Computed values

| Compound | Space group | Case | Functional | Remark | Result | observed |
|---|---|---|---|---|---|---|
| CoNi7B4 | Amm2 | +1% uniaxial deformation along [001] | GGA-PBEsol | - | net moment 0.05 μB per atom | - |
| WVPd4 | P4/mmm | - | PET-OMat-S (machine-learned potential) | without LO-TO splitting | top optical phonon 256 cm⁻¹ | - |
| Zr3S | P6_322 | - | mBEEF | - | energy of formation -0.80 eV per atom | - |
| PdSe6Br2 | P-1 | - | rev-vdW-DF2 | - | shear modulus (Hill average) 10.60 GPa; Young's modulus (Hill average) 27.17 GPa; Poisson's ratio (Hill average) 0.281 | - |
| Pb5Se4Te | P3m1 | - | SevenNet-l3i5 (machine-learned potential) | - | lowest optical phonon at the zone centre (negative if imaginary) -32.26 cm⁻¹ | - |
| Sr2RhAl | R3m | - | HSE | - | volume 33.1 Å³ per atom | - |
| MgYRh2Sn2 | P-3m1 | at the lattice parameters of MgYRh2Ge2 | r²SCAN | - | density of states within about 0.2 eV of the Fermi level 0.383 states/eV per atom; shear modulus (Hill average) 66.02 GPa; Young's modulus (Hill average) 175.7 GPa; elastic constant C11 318.0 GPa; elastic constant C12 152.5 GPa; elastic constant C13 124.6 GPa | - |
| Pd3Sn | Fm-3m | at the lattice parameters of Cu3Sn | GGA-PBEsol | - | density of states within about 0.2 eV of the Fermi level 0.364 states/eV per atom; mean Fermi velocity 9.287 10⁵ m/s | - |
| Mg4In4Al | Cm | - | PET-OMAD-S (machine-learned potential) | - | shear modulus (Hill average) 8.47 GPa; Young's modulus (Hill average) 23.89 GPa; Poisson's ratio (Hill average) 0.410; longitudinal speed of sound in a polycrystal 3.387 km/s; transverse speed of sound in a polycrystal 1.322 km/s; elastic Debye temperature 158.7 K | - |
| Co5Al4Sn | P4/mmm | - | LDA | - | volume 11.6 Å³ per atom | - |
| LuCuMgAs2 | P3m1 | - | GGA-PBEsol | without LO-TO splitting | top optical phonon 319 cm⁻¹ | - |
| Hf3Si3N8 | C2 | - | r²SCAN | - | theoretical smallest direct gap 2.254 eV | - |
| CdZn5S5Se | P3m1 | - | GGA-PBEsol | - | elastic constant C13 44.79 GPa; elastic constant C33 139.8 GPa; elastic constant C44 23.74 GPa; Poisson's ratio (Hill average) 0.323; longitudinal speed of sound in a polycrystal 4.921 km/s; transverse speed of sound in a polycrystal 2.515 km/s | - |
| Ge-III | - | - | GFN1-xTB (tight binding) | - | bulk modulus 59 GPa | bulk modulus 76 GPa (Ge-III, st12, pressure derivative fixed at 5, compression) |
| Pd5In2 | Cccm | - | r2SCAN+rVV10 | - | theoretical band gap 0.00 eV | - |
| BaCa5O6 | C2/m | - | HSE | - | energy of formation -2.90 eV per atom | - |